DFT results

PBEsol on HSE06 geometries run on zinc-blende GaAs, complex of beryllium at the gallium position and oxygen at the arsenic position, q = -1, S = 1/2, approximate Cs symmetry (remark: this charge is never the stable one) finished: combined contribution of all arsenic atoms to the net spin magnetisation = 0.35 electrons, combined contribution of all beryllium atoms to the net spin magnetisation = 0.01 electrons, combined contribution of all gallium atoms to the net spin magnetisation = 0.56 electrons, combined contribution of all oxygen atoms to the net spin magnetisation = 0.08 electrons